Formula, Symmetry, Case, Method, Remark, ΔE_sub [eV]
TaPd2, No. 71, "substitutional Pt impurity at the Pd site (Pt_Pd), 1/18 substitution", BLYP, doubtful: it includes the strain energy of another functional's geometry, -0.56
wurtzite ZnO, No. 186, "substitutional Te impurity at the O site (Te_O), 1/24 substitution", HSE06, -, 4.38